We ran r2SCAN on orthorhombic Ag5 Zn6 [No. 71] and found that its perceptual lightness L* is 87, its a* coordinate in CIELAB color space is 5, its CIELAB b* is 0.00 and its colour coordinate C* (CIELAB) is 5. When orthorhombic Ag2 Ca1 Si1 Te4 [No. 23] is calculated with r2SCAN+rVV10, the perceptual lightness L* is 65, the a* coordinate in CIELAB color space is 0.00, the CIELAB b* is -5 and the colour coordinate C* (CIELAB) is 5. We ran r2SCAN on monoclinic Ag3 Al2 Ga1 [No. 11] and found that its perceptual lightness L* is 88, its a* coordinate in CIELAB color space is 0.00, its CIELAB b* is -2 and its colour coordinate C* (CIELAB) is 2. When tetragonal Ga1 Hf2 [No. 140] is calculated with r2SCAN, the perceptual lightness L* is 70, the a* coordinate in CIELAB color space is 5, the CIELAB b* is -5 and the colour coordinate C* (CIELAB) is 7. We ran r2SCAN on tetragonal Au5 Mg1 Zr4 [No. 123] and found that its perceptual lightness L* is 76, its a* coordinate in CIELAB color space is 3, its CIELAB b* is 7 and its colour coordinate C* (CIELAB) is 8. We ran r2SCAN on ZrWSi [Pnma] and found that its perceptual lightness L* is 77, its a* coordinate in CIELAB color space is -2, its CIELAB b* is 3 and its colour coordinate C* (CIELAB) is 4. When orthorhombic Ca5 In6 Mg1 [No. 71] is calculated with r2SCAN, the perceptual lightness L* is 82, the a* coordinate in CIELAB color space is 6, the CIELAB b* is 2 and the colour coordinate C* (CIELAB) is 7. When MgIrSn3 [C2/m] is calculated with r2SCAN, the perceptual lightness L* is 79, the a* coordinate in CIELAB color space is 1, the CIELAB b* is 0.00 and the colour coordinate C* (CIELAB) is 1.